Computed values

## α-cristobalite SiO2(101) with 4.9 single silanols per nm², band of the Hf-O stretch of OH bonded to Hf (one mode per cell) at the reacting site after the step Hf-O-H* + AlMe3 → Hf-O-AlMe2* + CH4 (earlier: HfCl4 binds at O-H and loses Cl as HCl, then H2O replaces the grafted group's Cl with OH, releasing HCl (three times)), 1.6 nm² cell
rev-vdW-DF2 results
remark: such values missed their lab check in r2SCAN+rVV10; the product may have lower forms; less sure, as it couples to atoms that were held
harmonic vibrational wavenumber ν̃: 604 cm^-1

## ferroelectric orthorhombic HfO2, silicon atom occupying a hafnium lattice site neighboring a silicon atom occupying a hafnium lattice site, charge -2, C1 symmetry, local vibrational mode: the 7th highest of 7
r2SCAN meta-GGA results
remark: its lab check passed, but had no case like this; may lie within the host's longitudinal optical band
ω_harm: 800 cm^-1
harmonic frequency with ³⁰Si replacing ²⁸Si at both Si sites of the defect: 795 cm^-1

## wurtzite GaN (space group P63mc), Be on Ga's site next to interstitial F, charge 0, C1 symmetry, local vibrational mode: the 3rd highest of 5, in a phonon gap
r2SCAN meta-GGA results
remark: its lab check passed, but had no case like this
ω_harm: 475 cm^-1

## Ru(0001) (clean), band of the symmetric Ru-N stretch of NH2 bonded to two Ru (2 modes per cell) at the reacting site after the step N2H4 → NH2* + NH2* (N2H4 dissociates at its N-N bond), 1.0 nm² cell
r2SCAN+rVV10 results
remark: such values missed their lab check in r2SCAN+rVV10; the product may have lower forms
ω_harm (intensity-weighted mean): 509 cm^-1
harmonic vibrational frequency upon H-to-D isotopic substitution: 481 cm^-1

## zinc-blende GaP (space group F-43m), interstitial H next to interstitial H, charge 0, D2d symmetry, local vibrational mode: the 2nd highest of 3, mainly a rattling of the whole H2 molecule, 2-fold degenerate
RPBE at r2SCAN's lattice results
harmonic vibrational frequency (64-site supercell, single k-point): 802 cm^-1

## otherwise hydrogen-covered silicon (110) face, band of the bend of SiH bonded to three Si (8 modes per cell) at the reacting site after the step BCl3(g) → BCl2* + Cl* (at two bonded surface atoms (bare Si and bare Si)), 1.3 nm² cell
GGA-PBEsol results
remark: the product may have lower forms
ω_harm (intensity-weighted mean): 594 cm^-1

## wurtzite AlN (space group P63mc), vacancy of N next to interstitial H, charge -1, C1 but nearly Cs symmetry, local vibrational mode: the highest of 3
RPBE at r2SCAN's lattice results
ω_harm: 2095 cm^-1

## β-Si3N4(0001) covered with NH2 (6.0 nm⁻²) and NH (6.0 nm⁻²), band of the rock of CH3 bonded to C (mixed with the rock of CH3 bonded to N; the higher in wavenumber of 2 such; 2 modes per cell) at the reacting site before the step N-Hf(NH2)(NEtMe)2* + NH3 → N-Hf(NH2)2(NEtMe)* + HNEtMe (earlier: Hf(NEtMe)4 binds at N-H and loses NEtMe as HNEtMe, then NH3 replaces the grafted group's NEtMe with NH2, releasing HNEtMe), 1.5 nm² cell
r2SCAN+rVV10 results
remark: such values missed their lab check in r2SCAN+rVV10
ω_harm (intensity-weighted mean): 1090 cm^-1

## hydroxyl-terminated α-Al2O3(0001) (15.3 μ-OH/nm²), band of the bend of OH bonded to Hf (one mode per cell) at the reacting site before the step O-H* + O-Hf(OH)3* → (O)2Hf(OH)2* + H2O (earlier: HfCl4 binds at O-H and loses Cl as HCl, then H2O replaces the grafted group's Cl with OH, releasing HCl (three times)), 1.4 nm² cell
rev-vdW-DF2 results
remark: such values missed their lab check in r2SCAN+rVV10; less sure, as it couples to atoms that were held
harmonic vibrational wavenumber ν̃: 467 cm^-1

## amorphous InGaZnO4 with 6.9 OH per nm², band of the antisymmetric Mo-O stretch of O bonded to Mo (one mode per cell) at the reacting site before the step O-MoO2Cl* + H2O → O-MoO2(OH)* + HCl (earlier: MoO2Cl2 binds at O-H and loses Cl as HCl), 1.2 nm² cell
r2SCAN+rVV10 results
remark: such values missed their lab check in r2SCAN+rVV10; one small patch, and a learned potential made the glass
harmonic vibrational wavenumber ν̃: 936 cm^-1
harmonic vibrational frequency upon H-to-D isotopic substitution: 933 cm^-1

## O1 Zn1, nitrogen atom occupying an oxygen lattice site neighboring an interstitial lithium atom, charge 0, Cs symmetry, local vibrational mode: the highest of 6, shared by the defect's Li and N
HSE06 at r2SCAN's lattice results
remark: its lab check passed, but had no case like this
ω_harm: 686 cm^-1

## zinc-blende GaAs (space group F-43m), Cu on Ga's site next to interstitial Li, charge -1, C3v symmetry, local vibrational mode: the 2nd highest of 2, 2-fold degenerate
PBEsol at r2SCAN's lattice results
harmonic vibrational frequency (64-site supercell, single k-point): 338 cm^-1

## Ge, substitutional arsenic impurity neighboring an interstitial oxygen atom, at the measured lattice, charge +1, C1 symmetry, local vibrational mode: the highest of 2, an asymmetric Ge-O-Ge stretch
GGA-PBEsol results
harmonic vibrational frequency (64-site supercell, single k-point): 795 cm^-1

## clean Si0.5Ge0.5(001)-2×1, band of the wag of SiH2 bonded to two Si (mixed with the twist of SiH2 bonded to two Si; rock of SiH3 bonded to Si; one mode per cell) at the reacting site after the step Si2H6(g) → Si2H5* + H* (at the two atoms of one dimer (bare Si and bare Si)), 2.5 nm² cell
r2SCAN+rVV10 results
remark: the product may have lower forms
harmonic vibrational wavenumber ν̃: 682 cm^-1

## β-Ga2O3 (space group C2/m), magnesium atom occupying a gallium lattice site neighboring a sulfur atom occupying an oxygen lattice site, charge +3, at a 6-fold site of Ga and a 3-fold site of O, C1 symmetry, local vibrational mode: the highest of 2, mainly a stretch of O-S
HSE06 at r2SCAN's lattice results
remark: its lab check passed, but had no case like this; may lie within the host's longitudinal optical band
ω_harm: 895 cm^-1

## Ir(111) (clean), band of the antisymmetric C-H stretch of CH3 bonded to N (the 3rd highest in wavenumber of 3 such; 2 modes per cell) at the reacting site after the step Ti(NMe2)4 → Ti(NMe2)3* + NMe2*, 1.0 nm² cell
GGA-PBEsol results
remark: such values missed their lab check in r2SCAN+rVV10; the product may have lower forms
ω_harm (intensity-weighted mean): 2892 cm^-1

## bare Mo(110), band of the C-H stretch of CH3 bonded to three Mo (the 3rd highest in wavenumber of 3 such; one mode per cell) at the reacting site after the step InMe3 → InMe2* + Me*, 1.1 nm² cell
r2SCAN+rVV10 results
remark: such values missed their lab check in r2SCAN+rVV10; the product may have lower forms
harmonic vibrational wavenumber ν̃: 2650 cm^-1
anharmonic frequency (Morse estimate): 2508 cm^-1
harmonic vibrational frequency upon H-to-D isotopic substitution: 1922 cm^-1

## Rh(111) (clean), band of the N-H stretch of NH bonded to N and two Rh (one mode per cell) at the reacting site after the step N2H4 → NHNH2* + H* (N2H4 dissociates at a bond to H), 1.0 nm² cell
GGA-PBEsol results
remark: such values missed their lab check in r2SCAN+rVV10; the product may have lower forms
harmonic vibrational wavenumber ν̃: 3330 cm^-1

## 4H-SiC, silicon-on-carbon antisite neighboring a silicon-on-carbon antisite, 4H polytype, charge +1, Cs symmetry, local vibrational mode: the highest of 3, in a phonon gap
RPBE at r2SCAN's lattice results
remark: its lab check passed, but had no case like this
ω_harm: 665 cm^-1